compound  case  theory  result
Sn-doped m-HfO2 (P21/c), 6.25 cat% Sn  in-plane lattice fixed to the polar phase's (001) plane at -2% biaxial strain, most stable orientation of this phase, one Hf30Sn2O64 special quasirandom structure  r2SCAN+rVV10  average QTAIM atomic charge of Hf 2.71 e
O-deficient orthorhombic Pca2_1 Hf0.5Zr0.5O2 with uncompensated vacancies on 1.56% of the O sites  in-plane lattice fixed to the polar phase's (111) plane at +2% biaxial strain, most stable orientation of this phase, one Hf16Zr16O63 special quasirandom structure  r2SCAN+rVV10  average QTAIM atomic charge of Hf 2.73 e; average QTAIM atomic charge of Zr 2.62 e; average QTAIM atomic charge of O -1.36 e